Simulation summary

r²SCAN+D3(BJ) gives S4 Ta1 W1 (space group P-6m2, no. 187) a density of states within about 0.4 eV of the Fermi level of 0.334 states/eV per atom. r²SCAN+rVV10 predicts that Cu1 Ga1 Zr1 (space group Pnma, no. 62) has a density of states within about 0.4 eV of the Fermi level of 0.646 states/eV per atom. HSE12 predicts that Ga6 Sc1 Y2 (space group P-31m, no. 162) has a density of states within about 0.4 eV of the Fermi level of 0.336 states/eV per atom. r2SCAN gives Au substituting for Zn (site 4 of 5) in Ba2Zn7Al (space group P-4m2) (7.14% Au) a density of states within about 0.4 eV of the Fermi level of 0.559 states/eV per atom. vdW-DF-cx predicts that titanium replacing scandium in Ga1 Ru1 Sc1 Zr1 (space group P4mm, no. 99) (1-in-8 replacement) has a density of states within about 0.4 eV of the Fermi level of 0.475 states/eV per atom. HSEsol predicts that gold replacing platinum in In1 Pt1 V6 (space group Pm-3, no. 200) (1-in-4 replacement) has a density of states within about 0.4 eV of the Fermi level of 0.732 states/eV per atom. PBEsol predicts that a neutral aluminum-site vacancy in Al1 Ru4 Ti5 (space group P4/mmm, no. 123) (supercell size: 40 atoms) has a density of states within about 0.4 eV of the Fermi level of 0.463 states/eV per atom. LDA gives Cu2 In1 Ni1 (space group P4/mmm, no. 123) a density of states within about 0.4 eV of the Fermi level of 0.449 states/eV per atom. optPBE-vdW predicts that manganese replacing tungsten in alpha-tungsten carbide (1-in-18 replacement) has a density of states within about 0.4 eV of the Fermi level of 0.159 states/eV per atom. HSE06 predicts that ordered Hf$_{0.875}$Ti$_{0.125}$C (space group C2/m, no. 12) has a density of states within about 0.4 eV of the Fermi level of 0.099 states/eV per atom. LDA gives indium replacing aluminum in Al1 Cu4 Ge3 Y2 (space group P-4m2, no. 115) (1-in-4 replacement) a density of states within about 0.4 eV of the Fermi level of 0.334 states/eV per atom. vdW-DF3-opt2 gives Al1 V3 (space group Pm-3n, no. 223) a density of states within about 0.4 eV of the Fermi level of 1.516 states/eV per atom. r2SCAN gives copper replacing zinc (5-fold site) in Pt4 Sc1 Sr2 Zn3 (space group C222, no. 21) (1-in-9 replacement) a density of states within about 0.4 eV of the Fermi level of 0.415 states/eV per atom. HSE06 gives a neutral magnesium-site vacancy in B1 Mg2 Ni3 (space group R-3m, no. 166) (supercell size: 24 atoms) a density of states within about 0.4 eV of the Fermi level of 0.324 states/eV per atom. PBEsol gives Al5 Mo1 (space group P6$_{3}$22, no. 182) a density of states within about 0.4 eV of the Fermi level of 0.200 states/eV per atom. LDA predicts that Ba3 Cu6 Ge1 Si2 (space group C2/m, no. 12) has a density of states within about 0.4 eV of the Fermi level of 0.437 states/eV per atom. r2SCAN predicts that Nb3 Ru1 (space group Fm-3m, no. 225) (remark: doubtful: the k-mesh, or the interpolation on it, may be too coarse) has a density of states within about 0.4 eV of the Fermi level of 0.598 states/eV per atom. SOGGA predicts that zirconium replacing tantalum (next to 10 Co and 2 Rh) in Co8 Rh1 Ta3 (space group P2/m, no. 10) (1-in-6 replacement) has a density of states within about 0.4 eV of the Fermi level of 1.153 states/eV per atom. OFR2 gives selenium replacing sulfur (site 2 of 4) in S7 Y5 (space group C2/m, no. 12) (1-in-21 replacement) a density of states within about 0.4 eV of the Fermi level of 0.174 states/eV per atom. r2SCAN predicts that gold replacing rhodium (site 1 of 3) in Ir1 Pt4 Rh5 (space group P4/mmm, no. 123) (20% Au substitution) has a density of states within about 0.4 eV of the Fermi level of 1.366 states/eV per atom. SCAN predicts that zinc replacing aluminum in AlB$_{2}$ (aluminum diboride) (space group P6/mmm, no. 191) (1-in-8 replacement) has a density of states within about 0.4 eV of the Fermi level of 0.126 states/eV per atom. SOGGA gives a neutral nickel-on-gallium antisite defect in Bi1 Ga1 Ni5 (space group P4/mmm, no. 123) (supercell size: 28 atoms) a density of states within about 0.4 eV of the Fermi level of 1.048 states/eV per atom, a spin polarisation near the Fermi level of -3.35 %, a net spin moment of the cell of 0.579 μB and a largest spin moment on one atom of 0.175 μB. r²SCAN+D3(BJ) gives Te substituting for Se in FeRhSe2 (space group P-4m2) (6.25% Te) a density of states within about 0.4 eV of the Fermi level of 0.798 states/eV per atom, a spin polarisation near the Fermi level of 13.22 % and a largest spin moment on one atom of 3.155 μB. BEEF-vdW gives the neutral oxygen interstitial in Ga3 Ge1 Sr4 (space group Pmm2, no. 25) (supercell size: 32 atoms) a density of states within about 0.4 eV of the Fermi level of 0.608 states/eV per atom. OFR2 gives Mn2Fe3Pt2Ni3 (space group P4mm) (remark: not the ground state) a density of states within about 0.4 eV of the Fermi level of 0.881 states/eV per atom, a spin polarisation near the Fermi level of -52.74 % and a largest spin moment on one atom of 3.785 μB. PBEsol gives a neutral gold-site vacancy (site 5 of 5) in Au15 Pt1 (space group P-6m2, no. 187) (supercell size: 32 atoms) a density of states within about 0.4 eV of the Fermi level of 0.338 states/eV per atom. HSE06 predicts that a neutral bismuth-site vacancy (site 2 of 2) in Bi3 La6 Sb1 Te2 (space group C2/m, no. 12) (supercell size: 36 atoms) has a density of states within about 0.4 eV of the Fermi level of 0.359 states/eV per atom. GAM predicts that zirconium replacing hafnium in Al3 Hf2 Ti2 (space group Cmmm, no. 65) (1-in-8 replacement) has a density of states within about 0.4 eV of the Fermi level of 0.600 states/eV per atom. MS1 gives a neutral iron-on-cobalt antisite defect in Co1 Fe1 Sb2 Ti2 (space group I-42d, no. 122) (supercell size: 24 atoms) a density of states within about 0.4 eV of the Fermi level of 0.353 states/eV per atom, a spin polarisation near the Fermi level of -83.09 %, a net spin moment of the cell of 5 μB and a largest spin moment on one atom of 1.616 μB. PBEsol gives a neutral nickel-site vacancy (site 1 of 4) in La3 Ni8 Sn1 (space group Cm, no. 8) (supercell size: 36 atoms) a density of states within about 0.4 eV of the Fermi level of 0.707 states/eV per atom. rev-vdW-DF2 gives iodine replacing selenium (site 1 of 5) in Nb2 S3 Se5 W2 (space group Pm, no. 6) (1-in-10 replacement) a density of states within about 0.4 eV of the Fermi level of 0.384 states/eV per atom. r²SCAN+rVV10 predicts that tantalum replacing iron (next to 4 Fe and 4 Ge) in Fe3 Ge1 (space group Fm-3m, no. 225) (1-in-24 replacement) has a density of states within about 0.4 eV of the Fermi level of 0.687 states/eV per atom, a spin polarisation near the Fermi level of -46.38 %, a net spin moment of the cell of 54.27 μB and a largest spin moment on one atom of 2.816 μB.